First-principles data

Q: What does r2SCAN+U give for infinite-layer SrCuO2 (space group P4/mmm)?
A: The shear modulus is 74 GPa and the Young's modulus of elasticity is 185 GPa.

Q: What does HSE06, of the electrons alone, at long wavelengths give for Ta3NaO8 (space group P2_1/c, no. 14)?
A: The birefringence is 0.060 and the refractive index is 2.055.

Q: What does r2SCAN+DMFT at 1000 K with a U on the anions, paramagnetic, from the conductivity under 0.5 eV give for RuCs2O4 (space group Pnma, no. 62) (double counting: following, bands: r2scan, kelvin: 1000, wavelength: 633) (remark: as a metal, which may be false)?
A: The DMFT plasma frequency from the optical conductivity below 0.5 eV is 0.24 eV.

Task: estimate the r2SCANh result for Mg3MnTe4 (space group P-3m1).
Answer: cell volume per atom 26.1 Å^3/atom

Task: estimate the perturbation theory (r2SCAN) result for In2BaTe2S2 (space group Cccm, no. 66).
Answer: high-frequency dielectric constant used as input to AMSET 5.9

Task: estimate the Eliashberg theory (on r2SCAN's linear response, with PBEsol's spin-orbit correction) result for ZrBi (space group Cmcm).
Answer: electronic heat capacity coefficient calculated with r2SCAN, after any correction for spin-orbit interaction 4.59 mJ/(mol K²), Tc (anisotropic Eliashberg, r2SCAN, any SOC correction included) 0.8 K, electron-phonon coupling strength 0.46, superconducting critical temperature Tc from the isotropic Eliashberg equations 0.6 K, r2SCAN London penetration depth λL in the clean limit, including any SOC correction 131 nm and clean-limit coherence length (r2SCAN, with any SOC correction) 367 nm

Task: estimate the DFT (PBEsol) result for YFe10Si2 (space group Immm).
Answer: mean spin polarization of the phonon-limited electrical conductivity 48 %, maximum spin polarization of the phonon-limited current over all directions 57 %, unsigned mean current spin polarisation with phonon scattering alone 48 % and phonon-limited resistivity along the most conductive direction at 300 K 49.00 μΩ-cm

Task: estimate the r2SCAN meta-GGA result for the (221) surface of BeSiAsP (space group Cc).
Answer: γ_surf 1.16 J/m2

Task: estimate the r2SCAN meta-GGA result for Al4Cu3Co (space group P4/mmm, no. 123).
Answer: density 5.93 g/cm3, energy relative to the most stable decomposition products 21 meV/atom, cohesive energy (E_coh) 4.15 eV per atom and total density of states (TDOS) at EF 0.16 per eV per atom

Q: What does r2SCAN meta-GGA give for CdAl4As4Se (space group R3m)?
A: The density is 4.18 g/cm3, the energy relative to the most stable decomposition products is 11 meV/atom and the cohesive energy (E_coh) is 3.59 eV per atom.

Task: estimate the r2SCAN meta-GGA result for AgMg2GaSe4 (space group Pmn21).
Answer: bulk modulus K 52 GPa

Q: What does HSE06 hybrid DFT give for Ag2O3 (space group Fdd2, no. 43)?
A: The computed band gap is 1.75 eV.